DFT results

## fergusonite LuTaO₄ [C2/c], Pt_Ta defect, 1 in 4
r²SCAN results
substitution energy E_sub: 10.71 eV

## WCo₂Ni [P4/mmm]
r²SCAN results
atomic volume: 11.4 Å³ per atom

## BaPdZnSb2 [Cmme], P substituting for Sb (4-fold site), 1 in 12
GGA-PBEsol results
substitution energy E_sub: 0.22 eV

## Y₃Sc₂InN₆ [P2/m], neutral In_Sc defect, 24-atom cell
MS2 results
calculated width of the largest electronic gap close to E_F: 1.112 eV
calculated highest occupied to lowest unoccupied eigenvalue gap: 1.112 eV

## Ca₃SiS [Imma]
mBJ results
hole conductivity effective mass (directional harmonic mean): 1.097 mₑ

## CaAlSiN₃ (100) [P2₁], 9.8 Å film
HSE results
surface energy per unit area: 1.58 J/m^2

## LaY₃Ni₈ [Cm], neutral Vac_Ni defect (site 3 of 4), 36-atom cell
r²SCAN results
DOS within ~0.4 eV of E_F: 0.648 states/eV per atom

## GaAl₄N₅ (100) [I4̄], 10.4 Å film
GGA-PBEsol results
surface energy per unit area: 4.11 J/m^2

## Au₃O₄ [P2₁/c]
GGA-PBEsol results
Debye temperature from elastic constants: 223.7 K

## TiV₂Cr [P4/mmm], neutral Hᵢ defect, 32-atom cell
HSE results
DOS within ~0.4 eV of E_F: 0.945 states/eV per atom

## YPt3P [I4mm]
GGA-PBEsol results
atomic volume: 17.0 Å³ per atom

## SrCu3 [C2/m]
r²SCAN results
unit-cell parameter a: 9.255 angstrom
b: 5.343 angstrom
unit-cell parameter c: 8.979 angstrom

## ZrTi₂TaN₄ [P2/m], F_N defect (next to 2 Ta, 3 Ti and 1 Zr), 1 in 16
GGA-PBEsol results
DOS within ~0.4 eV of E_F: 0.387 states/eV per atom

## Pt4Zn3Ga [I4/mmm]
GGA-PBEsol results
remark: without LO-TO splitting
highest phonon wavenumber at q = 0 (without LO–TO splitting): 222 cm-1

## Nb₄B₂SnS [P6̄m2], neutral Vac_S defect, 32-atom cell
HSE results
DOS within ~0.4 eV of E_F: 0.357 states/eV per atom

## RbInSeS [P2/m]
SevenNet-l3i5 (machine-learned potential) results
atomic volume: 27.9 Å³ per atom